Simulation summary

With isotropic Eliashberg theory in r2SCAN, we obtain for CoRu₃B₆ [#156] (spin-orbit: if heavy) a Tc from the isotropic Eliashberg equations using r2SCAN with any SOC correction applied of 0.0 K.
With isotropic Eliashberg theory in r2SCAN, we obtain for NiSi₄P₃ [#160] (spin-orbit: if heavy) a Tc from the isotropic Eliashberg equations using r2SCAN with any SOC correction applied of 0.0 K.
With isotropic Eliashberg theory in r2SCAN, we obtain for Nb₂GaN [#194] (spin-orbit: if heavy) a Tc from the isotropic Eliashberg equations using r2SCAN with any SOC correction applied of 0.5 K.
Calculations on LiNb2Pd [P4/nmm] (spin-orbit: if heavy) with isotropic Eliashberg theory in r2SCAN yield a Tc from the isotropic Eliashberg equations using r2SCAN with any SOC correction applied of 4.2 K.